Relaxed structures from a DFT study of As on P's site at the P core of the 90° Shockley partial in InP (F-43m)

They can include metastable forms and reference structures, such as a clean host or a free molecule. Learned potentials proposed many of the starting structures, and made any amorphous part.

The defect in the dipole's cell (AsIn288P287, charge -2), relaxed in r2SCAN:
576
Lattice="20.4103 -20.5032 0.021 22.9027 20.5032 -0.0398 0 0 16.707" pbc="T T T"
P 11.408 -10.684 0.012
P 25.873 -10.646 0.005
In 21.087 -9.825 0.007
In 28.277 -9.804 0.002
P 21.129 -7.268 0.013
P 28.305 -7.257 0.016
In 8.949 -6.369 0.009
In 23.538 -6.401 0.014
In 30.704 -6.409 0.028
P 30.77 -3.862 0.025
P 8.85 -3.813 0.01
P 16.477 -3.849 -0.001
P 23.664 -3.849 0.022
In 18.925 -2.994 0.008
In 26.07 -2.964 0.01
P 19.345 -0.46 0.003
In 8.182 0.409 0.032
In 21.752 0.435 -0.007
P 36.887 2.94 -0.02
P 22.064 2.984 0.006
P 29.292 2.957 0.037
P 14.996 3.104 -0.01
In 17.374 3.893 0.006
In 24.488 3.852 0.006
P 31.859 6.333 0.028
P 17.441 6.435 0.01
P 24.596 6.414 0.003
In 34.283 7.225 -0.025
In 19.832 7.276 0.001
In 27.017 7.265 0.006
P 12.644 9.794 -0.011
P 19.842 9.827 -0.002
P 27.049 9.83 -0.009
In 15.04 10.625 0.029
In 22.236 10.692 -0.014
In 29.47 10.68 -0.004
P 22.184 13.25 -0.03
P 29.439 13.246 -0.025
In 17.391 14.019 -0.016
P 3.538 -0.438 0.057
P 26.375 -0.427 0.051
In 31.768 3.732 0.125
P 15.008 13.167 0.071
In 33.17 -3.087 0.234
In 14.536 0.592 0.204
P 33.912 -0.615 0.8
In 12.047 0.597 1.468
P 35.975 -0.64 1.696
P 12.748 -3.722 1.93
In 12.668 -6.302 2.028
P 29.94 -0.466 2.041
In 40.887 0.451 2.026
P 11.417 3.039 2.019
In 35.514 3.707 2.048
In 6.752 3.902 2.031
In 9.063 7.289 2.036
P 20.854 16.636 2.039
In 23.236 17.51 2.036
P 22.873 20.057 2.038
P 17.634 -17.505 2.074
In 20.038 -16.644 2.085
P 19.914 -14.09 2.088
P 27.08 -14.056 2.07
In 15.016 -13.276 2.086
In 22.319 -13.236 2.091
P 15.029 -10.694 2.088
P 22.287 -10.68 2.093
P 29.447 -10.675 2.085
In 31.859 -9.892 2.094
In 10.209 -9.77 2.104
In 17.456 -9.83 2.094
In 24.687 -9.812 2.097
P 31.843 -7.361 2.098
P 17.509 -7.264 2.104
P 24.722 -7.261 2.099
P 10.228 -7.18 2.096
In 19.936 -6.41 2.104
In 27.125 -6.404 2.099
P 20.078 -3.852 2.117
P 27.221 -3.854 2.096
P 5.225 -3.813 2.095
In 36.507 -3.142 2.066
In 22.503 -2.974 2.11
In 29.622 -3.01 2.102
In 7.647 -2.912 2.136
In 15.276 -2.934 2.066
P 15.893 -0.447 2.125
P 22.829 -0.428 2.13
In 4.786 0.435 2.123
In 18.268 0.416 2.121
In 25.24 0.465 2.116
P 4.39 2.98 2.065
P 18.501 2.972 2.094
P 25.664 3.004 2.114
In 20.896 3.845 2.1
In 28.123 3.845 2.118
In 13.781 3.94 2.054
P 35.494 6.31 2.053
P 21.003 6.404 2.092
P 28.221 6.415 2.106
P 13.836 6.473 2.088
In 30.664 7.234 2.117
In 16.244 7.255 2.097
In 23.404 7.276 2.091
P 16.247 9.797 2.109
P 23.436 9.838 2.079
P 30.699 9.821 2.087
In 18.637 10.654 2.089
In 25.845 10.7 2.078
P 18.593 13.203 2.078
P 25.812 13.263 2.061
In 20.974 14.082 2.063
In 28.227 14.129 2.065
In 34.225 -6.538 2.202
P 33.006 2.862 2.229
P 7.239 -0.374 2.252
P 34.164 -4.006 2.36
In 32.289 0.38 2.541
P 12.311 -0.42 3.858
In 37.1 0.421 3.91
P 39.589 -0.436 4.023
In 11.641 -2.885 4.09
In 1.152 0.438 4.143
In 28.816 0.417 4.112
P 14.915 2.969 4.129
P 36.846 2.967 4.11
P 7.87 3.108 4.143
In 39.281 3.835 4.108
In 10.261 3.944 4.117
P 10.253 6.484 4.127
In 34.295 7.227 4.148
P 29.507 13.32 4.149
In 24.579 14.094 4.148
P 24.449 16.649 4.128
In 19.645 17.527 4.105
P 21.232 -17.515 4.172
In 23.63 -16.655 4.18
P 16.272 -14.106 4.167
P 23.507 -14.102 4.18
In 18.692 -13.248 4.173
In 25.902 -13.243 4.177
P 11.414 -10.684 4.186
P 18.675 -10.687 4.177
P 25.855 -10.694 4.183
In 28.252 -9.862 4.179
In 13.827 -9.774 4.167
In 21.09 -9.829 4.181
P 21.14 -7.272 4.185
P 28.248 -7.325 4.189
P 13.855 -7.188 4.151
In 30.663 -6.583 4.193
In 16.305 -6.371 4.189
In 23.548 -6.398 4.186
In 9.028 -6.237 4.187
P 30.626 -4.066 4.176
P 37.715 -3.91 4.161
P 16.419 -3.808 4.202
P 23.683 -3.845 4.191
P 9.064 -3.63 4.195
In 3.946 -2.988 4.175
In 18.887 -2.974 4.202
In 26.093 -2.977 4.185
P 3.552 -0.444 4.17
P 26.414 -0.429 4.189
In 14.707 0.396 4.203
In 21.722 0.441 4.245
P 22.063 2.989 4.197
P 29.332 2.951 4.213
In 17.307 3.818 4.173
In 24.479 3.871 4.196
P 31.868 6.342 4.226
P 17.408 6.375 4.182
P 24.602 6.434 4.185
In 19.803 7.24 4.179
In 12.651 7.291 4.176
In 27.023 7.297 4.185
P 12.64 9.827 4.181
P 19.831 9.796 4.172
P 27.072 9.866 4.168
In 15.052 10.607 4.203
In 22.224 10.673 4.168
In 29.497 10.737 4.164
P 15.033 13.142 4.238
P 22.18 13.231 4.151
In 17.397 14.041 4.166
P 19.306 -0.439 4.272
In 31.834 3.751 4.311
In 32.921 -3.128 4.437
In 8.359 0.592 4.381
P 32.244 -0.64 5.062
In 10.841 0.59 5.657
P 30.206 -0.618 6.003
P 36.178 -0.502 6.055
In 40.83 0.434 6.118
P 17.601 -17.516 6.24
In 36.513 -3.052 6.228
P 11.424 3.039 6.182
In 35.634 3.835 6.245
In 13.815 3.858 6.232
P 13.829 6.414 6.248
P 35.554 6.401 6.236
In 9.065 7.285 6.229
P 18.602 13.19 6.242
P 25.802 13.249 6.239
In 20.975 14.092 6.232
In 28.216 14.108 6.233
P 20.849 16.651 6.195
In 23.231 17.525 6.21
P 22.863 20.076 6.179
In 20.016 -16.659 6.255
P 19.902 -14.101 6.264
P 27.081 -14.06 6.28
In 15.066 -13.226 6.257
In 22.311 -13.245 6.269
P 15.051 -10.657 6.251
P 22.28 -10.687 6.272
P 29.449 -10.674 6.272
In 31.855 -9.87 6.297
In 10.212 -9.769 6.272
In 17.478 -9.815 6.264
In 24.679 -9.818 6.268
P 17.53 -7.256 6.262
P 24.713 -7.267 6.278
P 31.844 -7.334 6.308
P 10.227 -7.18 6.273
In 34.242 -6.539 6.338
In 19.957 -6.403 6.274
In 27.119 -6.432 6.282
In 12.668 -6.303 6.263
P 27.199 -3.881 6.287
P 5.204 -3.842 6.256
P 20.108 -3.85 6.274
P 12.735 -3.719 6.273
In 29.6 -3.11 6.262
In 22.536 -2.975 6.287
In 7.614 -2.92 6.261
In 15.241 -2.917 6.314
P 6.994 -0.432 6.315
P 22.935 -0.435 6.299
In 4.628 0.429 6.295
In 18.09 0.429 6.347
In 25.348 0.46 6.306
P 4.381 2.987 6.255
P 18.469 2.973 6.275
P 25.675 3.009 6.283
In 20.875 3.841 6.278
In 6.754 3.894 6.26
In 28.122 3.854 6.274
P 20.992 6.401 6.272
P 28.223 6.421 6.272
In 16.23 7.23 6.27
In 23.395 7.272 6.271
In 30.656 7.268 6.287
P 16.248 9.773 6.281
P 23.429 9.833 6.26
P 30.695 9.845 6.258
In 18.636 10.64 6.257
In 25.84 10.69 6.257
P 34.203 -4.002 6.417
P 15.632 -0.379 6.435
P 33.221 2.929 6.386
In 33.882 0.442 6.694
P 10.57 -0.436 8.032
In 37.382 0.4 8.111
P 21.217 -17.518 8.347
P 16.281 -14.09 8.35
In 13.841 -9.801 8.348
P 13.894 -7.23 8.327
P 37.721 -3.944 8.293
In 11.267 -2.904 8.263
P 39.77 -0.454 8.25
P 26.644 -0.425 8.308
In 1.111 0.43 8.345
In 29.147 0.419 8.302
P 36.881 2.934 8.314
P 7.928 2.984 8.326
P 29.386 2.976 8.329
P 14.992 3.107 8.346
In 10.287 3.898 8.282
In 39.288 3.85 8.304
P 10.249 6.444 8.31
In 34.302 7.249 8.33
In 12.65 7.255 8.336
P 27.049 9.83 8.348
In 22.233 10.697 8.346
P 22.183 13.254 8.329
P 29.438 13.25 8.33
In 17.397 14.014 8.324
In 24.585 14.11 8.326
P 24.458 16.666 8.303
In 19.655 17.493 8.29
In 23.612 -16.652 8.358
P 23.51 -14.093 8.358
In 18.699 -13.236 8.356
In 25.894 -13.191 8.352
P 11.416 -10.666 8.365
P 18.678 -10.674 8.358
P 25.874 -10.644 8.358
In 21.094 -9.818 8.362
In 28.279 -9.802 8.358
P 21.145 -7.259 8.367
P 28.308 -7.252 8.373
In 8.949 -6.367 8.365
In 16.336 -6.396 8.356
In 23.557 -6.389 8.371
In 30.713 -6.416 8.393
P 30.782 -3.856 8.389
P 8.849 -3.811 8.366
P 16.486 -3.843 8.356
P 23.711 -3.831 8.376
In 3.966 -2.975 8.351
In 18.935 -2.987 8.37
In 26.131 -2.955 8.389
P 19.36 -0.453 8.368
P 3.536 -0.437 8.415
In 8.182 0.409 8.389
In 21.772 0.436 8.375
P 22.063 2.988 8.366
In 31.864 3.785 8.415
In 17.368 3.9 8.366
In 24.484 3.861 8.372
P 17.436 6.441 8.366
P 24.595 6.421 8.361
P 31.877 6.37 8.365
In 19.826 7.282 8.36
In 27.018 7.264 8.366
P 12.641 9.795 8.353
P 19.839 9.832 8.355
In 15.048 10.596 8.367
In 29.468 10.686 8.351
P 15.024 13.132 8.394
In 33.201 -3.112 8.574
In 14.527 0.596 8.565
P 33.998 -0.648 9.066
In 12.042 0.598 9.826
P 36.031 -0.661 10.007
P 12.749 -3.719 10.284
P 17.626 -17.507 10.422
In 20.032 -16.645 10.437
P 19.914 -14.09 10.442
P 27.079 -14.054 10.425
In 15.031 -13.262 10.442
In 22.319 -13.233 10.446
P 15.04 -10.682 10.442
P 22.293 -10.676 10.447
P 29.442 -10.672 10.443
In 17.467 -9.821 10.449
In 12.671 -6.298 10.382
In 36.543 -3.168 10.396
In 15.277 -2.93 10.419
P 22.969 -0.425 10.449
P 30.132 -0.449 10.45
In 25.438 0.433 10.427
In 40.85 0.445 10.375
P 4.388 2.981 10.421
P 11.414 3.041 10.375
P 18.5 2.979 10.45
P 25.706 2.991 10.44
In 35.537 3.731 10.4
In 6.751 3.903 10.387
In 13.777 3.943 10.411
P 35.515 6.331 10.404
P 21.001 6.411 10.448
P 28.241 6.386 10.44
P 13.834 6.475 10.444
In 9.061 7.292 10.392
In 23.403 7.279 10.45
P 23.434 9.841 10.436
P 30.703 9.825 10.436
In 18.631 10.659 10.443
In 25.845 10.7 10.434
P 18.585 13.209 10.431
P 25.81 13.263 10.418
In 20.967 14.088 10.418
In 28.226 14.128 10.423
P 20.841 16.643 10.39
In 23.225 17.514 10.389
P 22.847 20.06 10.387
In 31.849 -9.877 10.457
In 10.213 -9.766 10.461
In 24.693 -9.803 10.452
P 17.523 -7.254 10.458
P 31.831 -7.345 10.476
P 10.23 -7.177 10.45
P 24.738 -7.25 10.456
In 34.242 -6.605 10.525
In 19.953 -6.4 10.458
In 27.141 -6.383 10.462
P 5.222 -3.814 10.452
P 20.111 -3.841 10.468
P 27.279 -3.832 10.47
In 22.544 -2.963 10.464
In 29.696 -2.982 10.514
In 7.644 -2.912 10.492
P 15.893 -0.443 10.478
In 4.783 0.435 10.481
In 18.266 0.423 10.476
P 33.046 2.928 10.523
In 28.168 3.805 10.458
In 20.895 3.853 10.457
In 30.673 7.24 10.468
In 16.241 7.259 10.455
P 16.243 9.801 10.468
P 34.23 -4.095 10.634
P 7.236 -0.373 10.607
In 32.565 0.419 10.859
P 12.309 -0.421 12.214
In 37.04 0.394 12.293
In 11.64 -2.886 12.443
P 39.558 -0.437 12.378
P 21.227 -17.515 12.525
In 23.625 -16.653 12.533
P 16.273 -14.112 12.523
P 23.508 -14.099 12.533
In 18.691 -13.25 12.529
In 25.902 -13.235 12.531
P 11.42 -10.682 12.539
P 18.679 -10.687 12.531
P 25.861 -10.684 12.538
In 13.831 -9.769 12.52
In 21.094 -9.826 12.536
In 28.258 -9.838 12.537
P 21.151 -7.268 12.539
P 13.859 -7.184 12.503
In 16.31 -6.366 12.54
In 23.56 -6.389 12.544
In 9.028 -6.239 12.542
P 37.708 -3.913 12.524
P 23.717 -3.837 12.546
P 9.063 -3.632 12.549
In 3.937 -2.987 12.529
In 18.898 -2.969 12.543
P 3.537 -0.444 12.523
P 26.544 -0.426 12.543
In 1.132 0.436 12.495
In 21.775 0.432 12.545
P 14.915 2.97 12.482
P 22.083 2.985 12.535
P 36.843 2.952 12.463
P 7.869 3.108 12.497
In 17.306 3.826 12.529
In 24.509 3.85 12.534
In 39.274 3.823 12.462
In 10.259 3.946 12.473
P 17.405 6.384 12.541
P 24.614 6.418 12.527
P 10.251 6.486 12.481
In 19.801 7.247 12.535
In 34.305 7.228 12.503
In 12.649 7.295 12.531
In 27.037 7.275 12.524
P 12.637 9.83 12.535
P 19.825 9.803 12.528
P 27.078 9.849 12.515
In 22.22 10.677 12.523
In 29.501 10.728 12.52
P 22.172 13.235 12.506
P 29.507 13.313 12.503
In 17.386 14.041 12.522
In 24.572 14.095 12.502
P 24.438 16.651 12.483
In 19.633 17.53 12.464
P 28.261 -7.3 12.551
In 30.658 -6.485 12.566
P 30.712 -3.974 12.6
P 16.427 -3.804 12.55
In 26.135 -2.959 12.567
P 19.344 -0.437 12.6
In 14.705 0.398 12.555
In 29.03 0.363 12.646
P 29.347 2.947 12.561
In 31.817 3.763 12.612
P 31.877 6.355 12.57
In 15.049 10.611 12.566
P 15.024 13.143 12.605
In 33.095 -3.099 12.683
In 8.359 0.592 12.736
P 32.592 -0.702 13.057
In 10.841 0.591 14.011
P 36.254 -0.514 14.506
In 40.801 0.426 14.479
P 11.425 3.04 14.535
P 22.845 20.076 14.535
P 17.594 -17.52 14.598
In 20.01 -16.662 14.609
P 19.902 -14.103 14.619
P 27.08 -14.059 14.632
In 15.063 -13.226 14.611
In 22.31 -13.244 14.622
P 15.051 -10.657 14.604
P 22.283 -10.685 14.627
P 29.45 -10.671 14.624
In 31.852 -9.854 14.646
In 10.212 -9.774 14.626
In 17.477 -9.816 14.616
In 24.683 -9.808 14.622
P 17.528 -7.257 14.613
P 24.724 -7.257 14.635
P 10.228 -7.184 14.626
In 19.954 -6.406 14.622
In 27.128 -6.391 14.64
In 12.668 -6.304 14.616
P 20.101 -3.853 14.62
P 5.202 -3.845 14.606
P 12.737 -3.72 14.624
In 36.521 -3.058 14.611
In 22.529 -2.979 14.625
In 7.612 -2.921 14.614
In 29.635 -2.884 14.646
P 22.925 -0.441 14.626
In 4.625 0.429 14.643
In 25.344 0.443 14.612
P 4.38 2.987 14.607
P 18.478 2.97 14.62
P 25.688 2.996 14.629
In 20.888 3.833 14.617
In 28.141 3.846 14.637
In 35.643 3.824 14.605
In 6.752 3.895 14.612
In 13.816 3.858 14.585
P 13.831 6.413 14.6
P 20.999 6.396 14.619
P 28.225 6.416 14.623
P 35.556 6.395 14.593
In 16.228 7.24 14.63
In 30.66 7.25 14.645
In 9.064 7.29 14.582
In 23.405 7.262 14.614
P 23.432 9.825 14.607
P 30.698 9.832 14.613
In 18.632 10.646 14.616
In 25.843 10.681 14.602
P 18.591 13.196 14.603
P 25.801 13.243 14.587
In 20.966 14.096 14.589
In 28.216 14.104 14.584
P 20.834 16.655 14.558
In 23.219 17.526 14.566
P 31.842 -7.322 14.656
In 34.235 -6.512 14.708
P 27.256 -3.849 14.66
In 15.244 -2.917 14.661
P 6.991 -0.433 14.667
P 30.207 -0.436 14.726
In 18.107 0.426 14.674
As 33.179 2.879 14.75
P 16.242 9.786 14.65
P 34.202 -3.986 14.788
P 15.645 -0.379 14.779
In 33.859 0.302 14.951
P 10.57 -0.437 16.385
In 37.395 0.412 16.54
In 11.268 -2.905 16.614
P 39.78 -0.454 16.639
In 28.812 0.394 16.611
In 10.288 3.899 16.634
P 21.216 -17.519 16.699
In 23.612 -16.654 16.71
P 16.278 -14.09 16.705
P 23.51 -14.095 16.711
In 18.696 -13.239 16.709
In 25.893 -13.193 16.704
P 18.672 -10.678 16.711
In 13.832 -9.811 16.699
P 13.888 -7.238 16.68
In 16.329 -6.402 16.707
P 37.711 -3.943 16.687
In 3.965 -2.976 16.701
In 1.112 0.429 16.692
P 7.928 2.984 16.677
In 39.29 3.852 16.666
P 10.251 6.445 16.661
In 12.652 7.254 16.686
In 24.586 14.106 16.674
P 24.459 16.663 16.651
In 19.646 17.493 16.662
